Relaxed structures from a DFT study of interstitial H near the interface of Al2O3 on 4H-SiC(0001)

They can include metastable forms and reference structures, such as a clean host or a free molecule. Learned potentials proposed many of the starting structures, and made any amorphous part.

A periodic cell (Al50C75H5O81Si75, charge -1), relaxed in r2SCAN:
286
Lattice="11.0974 0 0 -0.4268 11.0892 0 0.2194 0.2714 24.2736" pbc="T T T"
C 8.187 0.81 0.116
C 10.344 3.117 0.205
C 7.335 3.774 0.209
C 4.302 4.479 0.185
C 6.492 6.69 0.212
C 0.451 8.258 0.165
C 5.59 9.66 0.22
C 0.058 0.111 0.286
C 5.192 1.553 0.332
C 3.459 7.587 0.345
C 8.669 8.938 0.268
C 2.601 10.538 0.322
C 2.231 2.38 0.361
C 1.304 5.29 0.362
C 9.473 6.016 0.415
Si 6.498 0.29 0.808
Si 8.622 2.54 0.774
Si 5.628 3.305 0.844
Si 4.756 6.23 0.769
Si 1.712 7.069 0.848
Si 6.891 8.436 0.799
Si 0.473 1.869 0.853
Si 7.742 5.482 0.887
Si 0.885 9.94 0.883
Si 9.003 10.707 0.857
Si 3.505 1.125 0.995
Si 2.648 4.098 0.983
Si 10.719 4.777 1.038
Si 9.926 7.737 0.967
Si 3.934 9.27 0.952
C 6.479 0.332 2.736
C 8.612 2.549 2.718
C 4.744 6.262 2.712
C 6.911 8.465 2.725
C 3.482 1.102 2.839
C 0.5 1.83 2.762
C 5.615 3.305 2.754
C 2.623 4.062 2.837
C 7.742 5.503 2.781
C 1.761 7.009 2.765
C 9.894 7.737 2.831
C 3.901 9.256 2.821
C 0.922 9.956 2.779
C 9.027 10.692 2.76
C 10.727 4.773 2.872
Si 1.764 0.591 3.413
Si 9.877 1.329 3.385
Si 6.904 2.06 3.364
Si 3.92 2.83 3.434
Si 0.918 3.539 3.447
Si 9.005 4.264 3.42
Si 6.027 5.031 3.386
Si 3.053 5.795 3.408
Si 8.17 7.234 3.401
Si 5.191 7.984 3.369
Si 2.196 8.729 3.419
Si 10.306 9.47 3.414
Si 7.321 10.191 3.38
Si 4.355 10.955 3.43
Si 0.071 6.511 3.45
C 1.763 0.584 5.305
C 9.875 1.328 5.291
C 6.889 2.061 5.277
C 3.907 2.812 5.319
C 0.916 3.536 5.328
C 9.012 4.272 5.312
C 6.026 5.027 5.288
C 3.048 5.772 5.306
C 0.064 6.499 5.331
C 8.165 7.236 5.298
C 5.182 7.976 5.28
C 2.192 8.715 5.313
C 10.303 9.464 5.304
C 7.314 10.189 5.284
C 4.333 10.943 5.314
Si 6.467 0.335 5.917
Si 3.473 1.08 5.928
Si 0.483 1.81 5.933
Si 8.586 2.55 5.924
Si 5.618 3.3 5.92
Si 2.623 4.042 5.936
Si 10.725 4.768 5.939
Si 7.734 5.512 5.923
Si 4.755 6.258 5.926
Si 1.769 6.992 5.947
Si 9.872 7.735 5.926
Si 6.884 8.467 5.919
Si 3.904 9.209 5.926
Si 0.912 9.945 5.932
Si 9.017 10.69 5.917
C 6.453 0.327 7.801
C 3.466 1.072 7.809
C 0.483 1.802 7.818
C 8.576 2.546 7.815
C 5.614 3.297 7.809
C 2.618 4.031 7.824
C 10.72 4.761 7.824
C 7.738 5.511 7.808
C 4.75 6.25 7.816
C 1.763 6.976 7.832
C 9.868 7.731 7.804
C 6.876 8.463 7.808
C 3.896 9.203 7.821
C 0.911 9.932 7.816
C 9.012 10.686 7.804
Si 8.147 0.815 8.439
Si 5.18 1.567 8.425
Si 2.193 2.303 8.445
Si 10.286 3.027 8.438
Si 4.329 4.523 8.446
Si 9.442 6.01 8.448
Si 8.581 8.957 8.439
Si 10.727 11.158 8.44
Si 7.313 3.801 8.461
Si 1.329 5.249 8.464
Si 6.46 6.735 8.456
Si 3.469 7.478 8.46
Si 0.475 8.203 8.452
Si 5.604 9.693 8.46
Si 2.613 10.437 8.451
C 8.123 0.803 10.333
C 5.172 1.572 10.294
C 10.269 3.005 10.317
C 4.323 4.511 10.343
C 9.45 6.017 10.321
C 6.46 6.725 10.339
C 0.475 8.183 10.343
C 8.571 8.956 10.315
C 2.606 10.44 10.35
C 10.727 11.137 10.326
C 2.194 2.301 10.351
C 7.314 3.812 10.381
C 1.32 5.225 10.371
C 3.455 7.47 10.359
C 5.593 9.687 10.364
Si 3.48 1.077 10.944
Si 0.473 1.784 10.909
Si 8.554 2.519 10.904
Si 5.609 3.283 10.94
Si 2.617 4.022 10.949
Si 8.996 10.671 10.912
Si 6.409 0.327 10.979
Si 10.678 4.741 10.957
Si 7.774 5.558 11.036
Si 4.76 6.244 10.955
Si 1.746 6.944 10.966
Si 9.85 7.738 10.963
Si 6.87 8.444 10.998
Si 3.887 9.196 10.961
Si 0.906 9.897 10.959
H 0.502 1.746 12.384
H 4.732 6.213 12.445
O 10.539 4.644 12.539
O 9.055 10.728 12.547
O 6.201 0.429 12.62
O 3.605 1.151 12.615
O 8.43 2.435 12.565
O 5.575 3.182 12.609
O 2.752 4.016 12.63
O 1.805 6.889 12.623
O 9.722 7.896 12.615
O 6.896 8.302 12.594
O 3.814 9.303 12.6
O 0.888 9.687 12.598
O 7.965 5.712 12.665
Al 4.253 10.863 13.498
Al 3.964 2.858 13.563
Al 8.074 7.414 13.563
Al 6.869 2.27 13.727
Al 9.315 4.058 13.671
Al 1.95 8.46 13.693
Al 10.122 9.41 13.707
Al 9.547 1.012 13.782
Al 2.529 5.379 13.954
O 10.297 2.59 14.17
O 10.474 11.092 14.412
O 7.945 0.965 14.618
O 5.054 1.837 14.606
O 7.685 3.714 14.578
O 8.647 8.888 14.625
O 2.682 10.1 14.571
O 3.898 4.328 14.743
O 2.846 7.035 14.724
O 0.413 8.694 14.747
O 2.024 1.674 14.842
Al 1.096 11.046 14.864
O 1.222 4.521 14.956
Al 0.686 2.77 15.078
O 9.702 5.196 15.051
O 5.141 10.402 15.12
O 7.576 6.782 15.223
Al 7.873 5.088 15.72
Al 6.654 11.13 15.813
Al 0.078 5.457 15.967
Al 3.802 9.563 16.04
Al 8.091 8.344 16.237
Al 4.696 1.348 16.261
Al 4.4 4.335 16.434
Al 2.798 7.117 16.486
O 0.918 6.849 16.61
Al 0.327 8.584 16.572
O 0.589 10.625 16.59
O 10.987 2.313 16.665
O 6.19 4.352 16.749
O 6.38 1.418 16.816
O 4.5 7.949 16.829
O 2.264 8.824 16.778
O 7.246 9.912 16.936
O 3.392 11.081 16.955
O 9.668 8.477 17.119
O 3.998 2.724 17.164
O 3.204 5.477 17.233
O 8.809 4.944 17.322
Al 0.266 0.86 17.579
O 0.277 4.653 17.604
Al 6.865 2.918 17.677
O 7.266 7.315 17.688
Al 10.009 3.475 17.766
Al 1.924 10.333 17.853
O 8.526 2.489 18.066
Al 5.599 7.587 18.196
H 5.333 10.895 18.297
O 1.854 0.958 18.427
Al 1.822 5.102 18.365
Al 8.592 6.365 18.364
Al 3.23 2.054 18.63
O 0.532 9.07 18.624
O 9.712 11.154 18.566
Al 6.818 10.197 18.739
Al 9.811 9.107 18.934
O 2.304 3.507 19.173
O 2.828 9.668 19.226
O 10.591 2.594 19.287
O 6.166 3.379 19.339
O 5.541 8.955 19.277
Al 9.14 1.34 19.43
O 9.76 7.209 19.365
O 5.238 6.273 19.483
O 4.443 1.162 19.631
O 1.678 6.401 19.562
O 8.117 9.337 19.571
Al 4.385 10.363 19.561
O 7.346 0.784 19.673
O 8.084 5.455 19.792
Al 1.666 8.387 19.849
Al 6.429 5.018 19.974
Al 0.962 2.863 20.172
Al 5.956 1.964 20.449
Al 9.431 6.319 20.905
O 10.107 9.587 20.946
Al 4.338 6.87 20.965
O 2.902 7.854 21.05
O 1.544 1.413 21.073
O 9.665 1.01 21.202
O 0.699 4.268 21.178
Al 1.591 5.922 21.383
Al 8.401 9.175 21.369
O 4.403 10.209 21.38
O 1.248 9.546 21.474
Al 10.858 11.21 21.456
O 3.452 5.413 21.581
O -0.003 6.988 21.631
O 4.528 2.585 21.658
O 8.227 7.381 21.686
O 7.274 2.326 21.803
O 6.442 5.075 21.807
O 5.614 7.762 21.841
O 9.287 4.751 22.021
O 7.147 10.295 22.001
Al 3.064 1.503 22.087
Al 2.901 9.444 22.098
Al 8.272 0.869 22.357
Al 7.709 3.938 22.513
Al 6.835 6.743 22.546
Al -0.074 8.643 22.467
Al 5.587 9.5 22.534
Al 4.027 4.082 22.622
Al 10.889 4.275 22.725
O 0.334 0.281 23.142
O 9.3 9.139 23.12
O 2.797 11.073 23.084
O 2.647 2.872 23.163
O 1.228 5.369 23.203
O 3.715 8.443 23.28
H 5.386 1.812 23.512
H 9.733 6.335 23.6

A periodic cell (Al50C75H5O81Si75, charge +1), relaxed in r2SCAN:
286
Lattice="11.0974 0 0 -0.4268 11.0892 0 0.2194 0.2714 24.2736" pbc="T T T"
C 8.162 0.788 0.115
C 10.313 3.077 0.248
C 7.294 3.734 0.228
C 4.261 4.431 0.184
C 6.481 6.651 0.214
C 0.417 8.208 0.204
C 5.581 9.624 0.172
C 0.042 0.106 0.331
C 5.156 1.51 0.314
C 3.425 7.499 0.258
C 8.648 8.896 0.298
C 2.566 10.468 0.277
C 2.188 2.334 0.393
C 1.274 5.241 0.392
C 9.447 5.973 0.432
Si 6.469 0.26 0.807
Si 8.592 2.513 0.803
Si 4.732 6.181 0.765
Si 6.875 8.391 0.814
Si 0.441 1.845 0.926
Si 5.587 3.262 0.853
Si 7.718 5.442 0.907
Si 1.692 7.019 0.867
Si 3.913 9.2 0.887
Si 0.853 9.895 0.891
Si 8.983 10.674 0.865
Si 3.473 1.067 0.98
Si 2.619 4.054 1.016
Si 9.899 7.692 1.005
Si 10.691 4.741 1.073
C 6.457 0.294 2.724
C 8.587 2.517 2.732
C 4.727 6.223 2.704
C 6.889 8.433 2.725
C 3.458 1.056 2.824
C 0.479 1.809 2.806
C 5.588 3.265 2.755
C 7.721 5.468 2.791
C 1.742 6.971 2.774
C 3.878 9.2 2.764
C 0.901 9.924 2.78
C 9.009 10.666 2.761
C 2.604 4.026 2.857
C 10.706 4.742 2.898
C 9.872 7.702 2.854
Si 1.744 0.557 3.427
Si 9.855 1.301 3.407
Si 6.879 2.025 3.371
Si 3.899 2.787 3.44
Si 8.984 4.232 3.441
Si 6.007 4.994 3.392
Si 3.038 5.761 3.419
Si 8.149 7.2 3.416
Si 5.172 7.945 3.363
Si 2.176 8.692 3.413
Si 10.287 9.439 3.425
Si 7.303 10.159 3.383
Si 4.331 10.907 3.41
Si 0.899 3.515 3.479
Si 0.053 6.479 3.471
C 1.752 0.556 5.312
C 9.861 1.301 5.303
C 6.874 2.03 5.278
C 3.893 2.778 5.32
C 0.905 3.513 5.348
C 8.998 4.246 5.325
C 6.012 4.998 5.29
C 3.038 5.745 5.312
C 0.053 6.474 5.344
C 8.151 7.211 5.307
C 5.168 7.949 5.273
C 2.183 8.69 5.306
C 10.292 9.44 5.311
C 7.302 10.162 5.283
C 4.319 10.906 5.297
Si 6.452 0.305 5.915
Si 3.463 1.049 5.928
Si 0.473 1.785 5.942
Si 8.572 2.523 5.933
Si 5.606 3.271 5.923
Si 2.615 4.015 5.944
Si 7.721 5.487 5.931
Si 4.745 6.232 5.929
Si 9.861 7.712 5.936
Si 6.87 8.442 5.923
Si 3.893 9.18 5.925
Si 0.903 9.919 5.936
Si 9.005 10.664 5.924
Si 10.713 4.745 5.954
Si 1.76 6.968 5.952
C 6.444 0.303 7.802
C 3.464 1.052 7.81
C 0.48 1.783 7.824
C 8.571 2.525 7.821
C 5.611 3.277 7.811
C 2.616 4.011 7.828
C 10.716 4.743 7.834
C 7.734 5.494 7.813
C 4.748 6.232 7.819
C 1.76 6.959 7.836
C 9.864 7.713 7.814
C 6.869 8.443 7.814
C 3.89 9.183 7.822
C 0.909 9.912 7.82
C 9.005 10.664 7.808
Si 8.14 0.794 8.438
Si 5.176 1.548 8.426
Si 2.192 2.283 8.447
Si 10.284 3.008 8.441
Si 4.328 4.505 8.444
Si 8.576 8.937 8.444
Si 10.722 11.14 8.437
Si 7.313 3.784 8.458
Si 1.33 5.233 8.463
Si 9.438 5.994 8.451
Si 6.458 6.716 8.462
Si 3.467 7.458 8.46
Si 0.475 8.188 8.459
Si 5.596 9.672 8.465
Si 2.612 10.421 8.452
C 8.122 0.786 10.334
C 5.177 1.561 10.299
C 10.274 2.994 10.322
C 4.33 4.497 10.34
C 9.457 6.009 10.325
C 8.572 8.942 10.323
C 10.726 11.128 10.32
C 2.198 2.289 10.358
C 7.325 3.802 10.377
C 1.33 5.216 10.37
C 6.466 6.71 10.352
C 3.459 7.454 10.361
C 0.485 8.179 10.361
C 5.588 9.669 10.38
C 2.613 10.435 10.356
Si 0.476 1.77 10.906
Si 8.559 2.505 10.891
Si 5.623 3.276 10.92
Si 2.626 4.011 10.944
Si 10.692 4.734 10.946
Si 8.998 10.659 10.904
Si 6.41 0.312 10.98
Si 3.487 1.075 10.955
Si 7.786 5.545 11.037
Si 4.763 6.227 10.955
Si 1.754 6.931 10.968
Si 9.859 7.73 10.964
Si 6.873 8.43 11.005
Si 3.879 9.178 10.959
Si 0.911 9.905 10.953
H 0.508 1.715 12.383
H 4.724 6.195 12.449
O 10.585 4.668 12.531
O 9.076 10.729 12.544
O 6.201 0.405 12.624
O 3.624 1.168 12.636
O 8.439 2.421 12.555
O 5.613 3.196 12.597
O 2.78 4.024 12.629
O 1.845 6.888 12.638
O 9.749 7.902 12.623
O 6.906 8.288 12.605
O 3.753 9.275 12.619
O 0.912 9.748 12.607
O 8.005 5.696 12.678
Al 4.032 2.917 13.538
Al 4.262 10.868 13.494
Al 9.337 4.108 13.637
Al 8.103 7.415 13.553
Al 2.076 8.517 13.637
Al 9.551 1.053 13.744
Al 6.898 2.301 13.71
Al 10.125 9.445 13.677
Al 2.565 5.442 13.91
O 10.312 2.627 14.127
O 10.425 11.113 14.454
O 7.962 1.012 14.614
O 5.1 1.896 14.621
O 7.71 3.739 14.56
O 8.683 8.883 14.619
O 2.747 10.15 14.611
O 3.931 4.387 14.729
O 2.925 7.108 14.719
O 0.511 8.833 14.743
Al 1.065 10.981 14.804
O 1.966 1.621 14.927
O 1.266 4.562 14.931
Al 0.701 2.819 15.014
O 9.736 5.244 15.028
O 5.196 10.414 15.125
O 7.57 6.807 15.247
Al 7.896 5.106 15.669
Al 6.698 11.16 15.79
Al 0.127 5.504 15.933
Al 3.858 9.595 16.046
Al 8.126 8.332 16.205
Al 4.733 1.384 16.252
Al 4.414 4.399 16.417
Al 2.853 7.161 16.476
Al 0.418 8.618 16.538
O 10.937 2.454 16.62
O 0.992 6.898 16.559
O 0.576 10.631 16.632
O 6.196 4.389 16.757
O 6.393 1.373 16.89
O 4.538 8.001 16.86
O 2.319 8.886 16.864
O 7.398 9.992 16.919
O 9.736 8.364 17.047
O 3.517 11.096 17.018
O 4.047 2.776 17.149
O 8.808 4.981 17.252
O 3.236 5.538 17.267
Al 0.333 1.005 17.419
O 0.311 4.754 17.609
Al 6.791 2.949 17.691
Al 10.006 3.603 17.734
O 7.282 7.419 17.784
Al 1.979 10.486 17.803
O 8.47 2.675 18.1
O 1.867 1.134 18.309
Al 5.596 7.745 18.262
Al 1.847 5.194 18.406
Al 8.435 6.218 18.381
O 10.081 0.448 18.481
Al 3.283 2.15 18.614
O 0.523 8.931 18.659
Al 7.151 10.287 18.696
Al 9.937 8.511 18.808
H 9.561 10.666 18.898
O 5.6 9.447 18.96
O 2.341 3.582 19.203
O 10.545 2.793 19.296
O 9.78 6.87 19.319
O 2.623 10.039 19.349
O 6.043 3.409 19.36
O 7.413 0.78 19.547
O 4.57 1.142 19.493
Al 9.063 1.66 19.469
O 8.491 9.385 19.497
O 5.311 6.431 19.558
O 1.706 6.458 19.693
Al 4.279 10.397 19.703
O 8.004 5.328 19.811
Al 1.819 8.404 19.825
Al 6.328 5.04 20.014
Al 0.963 2.904 20.127
Al 5.826 2.027 20.494
O 3.491 8.22 20.507
Al 9.386 6.158 20.944
O 1.478 1.408 21.014
Al 4.4 6.933 21.129
O 9.6 1.206 21.204
O 0.661 4.22 21.223
O 10.293 9.754 21.154
Al 1.465 5.852 21.45
Al 8.6 9.197 21.426
O 1.429 8.913 21.534
O 4.53 10.359 21.465
Al 11.141 0.342 21.558
O 4.363 2.571 21.607
O 3.387 5.505 21.625
O 8.262 7.393 21.581
O 10.943 6.838 21.702
O 7.163 2.325 21.777
O 6.386 5.135 21.838
O 5.754 7.901 21.85
O 7.301 10.345 21.902
O 9.216 4.649 22.042
Al 2.918 1.464 22.143
Al 3.041 9.345 22.051
Al 8.239 0.94 22.382
Al 7.609 3.938 22.55
Al -0.019 8.526 22.525
Al 5.785 9.607 22.485
Al 3.897 4.09 22.638
Al 6.901 6.801 22.558
Al 10.836 4.208 22.776
O 2.708 10.961 23.011
O 3.55 8.014 23.084
O 0.415 0.502 23.188
O 2.554 2.847 23.186
O 1.194 5.304 23.237
O 9.308 9.066 23.162
H 5.348 1.774 23.494
H 9.732 6.301 23.619

A periodic cell (Al50C75H5O81Si75, charge -1), relaxed in r2SCAN:
286
Lattice="11.0974 0 0 -0.4268 11.0892 0 0.2194 0.2714 24.2736" pbc="T T T"
C 8.215 0.8 0.098
C 4.319 4.466 0.147
C 0.478 8.224 0.148
C 6.515 6.703 0.208
C 5.613 9.638 0.209
C 2.631 10.414 0.184
C 0.091 0.172 0.325
C 5.218 1.525 0.281
C 2.297 2.331 0.294
C 10.369 3.135 0.251
C 7.346 3.742 0.259
C 3.487 7.543 0.314
C 8.694 8.946 0.287
C 1.326 5.273 0.406
C 9.487 6.003 0.428
Si 6.52 0.274 0.784
Si 8.648 2.535 0.792
Si 5.628 3.278 0.829
Si 4.78 6.213 0.763
Si 6.914 8.431 0.81
Si 0.947 9.929 0.828
Si 3.531 0.998 0.873
Si 0.497 1.909 0.906
Si 2.686 4.07 0.945
Si 7.752 5.471 0.886
Si 1.75 7.042 0.869
Si 3.935 9.252 0.932
Si 9.032 10.711 0.854
Si 9.946 7.729 0.964
Si 10.739 4.778 1.079
C 6.502 0.322 2.718
C 8.638 2.538 2.732
C 5.627 3.285 2.744
C 4.772 6.244 2.71
C 6.937 8.46 2.732
C 0.93 9.948 2.749
C 3.505 1.068 2.767
C 0.54 1.849 2.79
C 2.649 4.041 2.813
C 7.759 5.496 2.784
C 1.785 7.002 2.778
C 9.918 7.732 2.83
C 3.93 9.224 2.808
C 9.058 10.698 2.756
C 10.747 4.776 2.905
Si 1.798 0.578 3.39
Si 9.907 1.33 3.393
Si 6.922 2.049 3.354
Si 3.936 2.795 3.4
Si 9.024 4.259 3.429
Si 6.046 5.013 3.381
Si 3.08 5.778 3.397
Si 8.193 7.227 3.402
Si 5.216 7.969 3.366
Si 2.217 8.726 3.406
Si 10.331 9.466 3.406
Si 7.346 10.188 3.373
Si 4.373 10.937 3.399
Si 0.95 3.549 3.462
Si 0.094 6.512 3.462
C 1.791 0.578 5.292
C 9.902 1.327 5.296
C 6.912 2.055 5.272
C 3.926 2.799 5.3
C 0.943 3.54 5.339
C 9.034 4.27 5.321
C 6.049 5.019 5.287
C 3.071 5.765 5.302
C 0.087 6.501 5.341
C 8.19 7.233 5.303
C 5.208 7.969 5.28
C 2.215 8.715 5.307
C 10.327 9.462 5.302
C 7.34 10.188 5.28
C 4.356 10.936 5.295
Si 6.488 0.331 5.907
Si 3.498 1.073 5.914
Si 0.513 1.807 5.928
Si 8.608 2.547 5.924
Si 5.638 3.292 5.909
Si 2.652 4.037 5.932
Si 10.748 4.77 5.944
Si 7.756 5.509 5.926
Si 4.779 6.252 5.922
Si 1.794 6.991 5.944
Si 9.896 7.736 5.931
Si 6.908 8.466 5.918
Si 3.929 9.206 5.915
Si 0.936 9.944 5.926
Si 9.043 10.688 5.915
C 6.476 0.326 7.797
C 3.492 1.073 7.8
C 0.509 1.803 7.815
C 8.6 2.547 7.819
C 5.638 3.298 7.804
C 2.645 4.033 7.823
C 10.743 4.766 7.831
C 7.762 5.514 7.815
C 4.774 6.252 7.817
C 1.788 6.981 7.836
C 9.893 7.734 7.814
C 6.9 8.466 7.813
C 3.921 9.204 7.816
C 0.935 9.934 7.814
C 9.037 10.685 7.805
Si 8.171 0.814 8.434
Si 5.204 1.569 8.417
Si 2.219 2.304 8.437
Si 10.313 3.03 8.435
Si 4.356 4.524 8.443
Si 8.605 8.959 8.445
Si 2.639 10.44 8.443
Si -0.345 11.161 8.437
Si 7.336 3.803 8.461
Si 1.354 5.253 8.464
Si 9.465 6.015 8.457
Si 6.484 6.739 8.458
Si 3.494 7.481 8.459
Si 0.5 8.21 8.46
Si 5.625 9.696 8.46
C 8.149 0.803 10.329
C 5.197 1.579 10.29
C 2.218 2.307 10.344
C 10.297 3.014 10.318
C 4.349 4.516 10.343
C 9.474 6.028 10.336
C 6.483 6.734 10.345
C 8.595 8.96 10.326
C 2.635 10.449 10.342
C 10.752 11.145 10.327
C 7.341 3.818 10.391
C 1.342 5.234 10.377
C 3.48 7.478 10.363
C 0.502 8.198 10.363
C 5.613 9.696 10.377
Si 3.504 1.085 10.936
Si 0.5 1.791 10.904
Si 8.586 2.519 10.893
Si 5.633 3.288 10.938
Si 2.642 4.027 10.942
Si 9.024 10.674 10.914
Si 6.434 0.339 10.976
Si 10.699 4.749 10.965
Si 7.796 5.57 11.047
Si 4.782 6.249 10.955
Si 1.772 6.952 10.97
Si 9.876 7.75 10.984
Si 6.892 8.453 11.004
Si 3.905 9.207 10.968
Si 0.94 9.92 10.967
H 0.529 1.751 12.382
H 4.751 6.214 12.447
O 10.546 4.66 12.549
O 6.235 0.47 12.623
O 3.619 1.166 12.604
O 8.478 2.407 12.552
O 5.599 3.174 12.615
O 2.778 4.022 12.62
O 1.844 6.906 12.632
O 9.751 7.915 12.642
O 6.91 8.322 12.602
O 3.798 9.316 12.617
O 0.963 9.755 12.614
O 9.093 10.727 12.553
O 7.971 5.743 12.68
Al 4.286 10.914 13.546
Al 3.99 2.859 13.551
Al 8.063 7.424 13.587
Al 6.912 2.233 13.668
Al 9.347 4.062 13.695
Al 2.088 8.516 13.659
Al 10.1 9.417 13.746
Al 9.569 1.029 13.773
Al 2.566 5.413 13.932
O 10.328 2.599 14.178
O 7.706 3.695 14.529
O 10.43 11.085 14.482
O 7.971 0.977 14.602
O 5.008 1.76 14.606
O 2.772 10.131 14.623
O 3.889 4.312 14.739
O 2.936 7.078 14.704
O 8.647 8.857 14.663
O 0.516 8.834 14.767
Al 1.081 10.942 14.823
O 1.988 1.597 14.872
O 1.239 4.553 14.914
Al 0.734 2.795 15.049
O 9.686 5.195 15.103
O 5.253 10.332 15.087
O 7.528 6.788 15.26
Al 7.78 5.074 15.675
Al 6.704 11.13 15.796
Al 0.108 5.508 15.922
Al 3.922 9.553 16.048
Al 4.717 1.395 16.308
Al 8.062 8.295 16.285
Al 4.386 4.359 16.431
O 1.011 6.88 16.524
Al 2.883 7.152 16.471
O 6.169 4.332 16.574
Al 0.424 8.598 16.605
O 0.637 10.618 16.647
O 11.072 2.444 16.673
O 6.4 1.373 16.814
O 4.561 7.976 16.808
O 2.343 8.865 16.869
O 7.397 9.991 16.953
O 3.594 11.046 17.029
O 9.712 8.345 17.052
O 4.018 2.76 17.213
O 3.209 5.508 17.232
O 8.578 4.863 17.329
Al 0.437 0.984 17.458
Al 6.973 2.954 17.502
O 0.214 4.776 17.572
Al 9.962 3.577 17.703
O 8.603 2.407 17.839
Al 2.065 10.468 17.814
O 7.138 7.429 17.855
O 1.969 1.089 18.325
Al 1.786 5.182 18.349
Al 5.337 7.739 18.431
Al 8.163 6.119 18.493
O 10.251 0.433 18.564
O 0.524 8.787 18.616
Al 3.282 2.187 18.748
Al 7.124 10.253 18.735
Al 9.92 8.406 18.827
H 9.609 10.621 18.864
O 5.555 9.543 19.04
O 6.32 3.293 19.104
O 2.229 3.594 19.16
O 9.61 6.782 19.303
Al 9.106 1.595 19.437
O 10.372 2.935 19.369
O 2.574 9.985 19.401
O 7.433 0.789 19.538
O 8.528 9.411 19.509
O 5.412 6.144 19.551
O 1.612 6.397 19.606
O 3.744 7.865 19.558
O 4.563 1.172 19.663
Al 1.96 8.256 19.666
Al 4.187 10.415 19.853
O 7.909 5.203 19.953
Al 0.818 3.093 20.152
Al 6.197 4.715 20.22
Al 6.038 2.048 20.327
Al 4.392 6.895 20.848
O 1.169 1.633 20.988
Al 9.267 6.089 20.95
O 9.61 0.883 21.146
O 4.968 3.432 21.142
O 10.421 9.503 21.122
O 0.689 4.394 21.246
Al 1.48 6.089 21.447
Al 8.598 9.193 21.439
O 1.763 8.155 21.517
Al 10.839 11.224 21.451
O 3.364 5.677 21.638
O 8.238 7.422 21.617
O 4.264 10.205 21.609
O 7.296 2.288 21.748
O 10.8 6.754 21.728
O 5.659 7.834 21.723
O 7.174 10.248 21.911
O 1.559 10.678 21.9
O 6.502 5.166 22.015
O 9.238 4.613 22.09
Al 8.257 0.832 22.343
Al 0.066 8.386 22.416
Al 2.052 1.239 22.507
Al 4.076 4.228 22.48
Al 6.848 6.827 22.53
Al 5.601 9.475 22.531
Al 2.761 9.581 22.534
Al 7.662 3.91 22.586
Al 10.875 4.351 22.775
O 2.833 2.746 23.03
O 0.37 0.859 23.177
O 3.729 8.225 23.189
O 9.354 9.208 23.152
O 1.236 5.398 23.262
H 5.399 1.785 23.456
H 9.755 6.323 23.613
